DFT results

We ran r2SCAN on Ag1 O2 Sc1 (P63/mmc) and found that its Frohlich constant for electrons is 1.24, its electron polaron binding energy is 88 meV, its polaronic electron mass is 0.79 m0, its Fröhlich polaron coupling constant for holes is 2.35, its polaron binding energy Ep (holes) is 171 meV and its mean polar LO phonon energy is 70 meV. We ran r2SCAN on Ge1 N3 Sr3 (R-3) and found that its Frohlich constant for electrons is 1.34, its electron polaron binding energy is 71 meV, its polaronic electron mass is 1.2 m0, its Fröhlich polaron coupling constant for holes is 1.60, its polaron binding energy Ep (holes) is 86 meV and its polaronic hole mass is 1.5 m0. We ran r2SCAN on SrBi2O6 (P63/mcm) and found that its Frohlich constant for electrons is 1.77, its electron polaron binding energy is 92 meV, its polaronic electron mass is 0.62 m0, its Fröhlich polaron coupling constant for holes is 3.74, its polaron binding energy Ep (holes) is 205 meV and its polaronic hole mass is 5.6 m0. When ordered Mg0.8Cd0.2S (I-4m2) is calculated with r2SCAN, the Frohlich constant for electrons is 0.908, the electron polaron binding energy is 44 meV, the polaronic electron mass is 0.34 m0, the Fröhlich polaron coupling constant for holes is 2.60, the polaron binding energy Ep (holes) is 129 meV and the mean polar LO phonon energy is 47 meV.